{"compound": "HfNi5", "space_group": "Cmmm, no. 65", "system": "under biaxial strain of -3% in the (100) plane", "method": "PET-OMAD-S (machine-learned potential)", "remark": "without LO-TO splitting", "ω_max(Γ) [cm^-1]": 283}
{"compound": "Ge5SSe2Te2", "space_group": "R3m", "system": "-1% biaxial strain in the (0001) plane", "method": "GGA-PBEsol", "remark": "without LO-TO splitting", "ω_max(Γ) [cm^-1]": 232}
{"compound": "SrGe2Te3", "space_group": "P-3m1, no. 164", "method": "rev-vdW-DF2", "remark": "without LO-TO splitting", "ω_max(Γ) [cm^-1]": 155}
{"compound": "Na3IF2", "space_group": "P-3m1", "method": "GGA-PBEsol", "remark": "without LO-TO splitting", "ω_max(Γ) [cm^-1]": 282}
{"compound": "SrPb5S6", "space_group": "C2/m, no. 12", "method": "GGA-PBEsol", "remark": "without LO-TO splitting", "ω_max(Γ) [cm^-1]": 235}
{"compound": "In5GaAs3PSb2", "space_group": "P1, no. 1", "system": "under biaxial strain of -1.2% in the (010) plane", "method": "GGA-PBEsol", "remark": "without LO-TO splitting", "ω_max(Γ) [cm^-1]": 307}
{"compound": "HfSi4C5", "space_group": "P3m1, no. 156", "method": "r²SCAN", "remark": "without LO-TO splitting", "ω_max(Γ) [cm^-1]": 907}
{"compound": "ScCuMnGe2", "space_group": "I-4m2, no. 119", "system": "constrained to the YCuMnGe2 lattice", "method": "r²SCAN", "remark": "without LO-TO splitting", "ω_max(Γ) [cm^-1]": 257}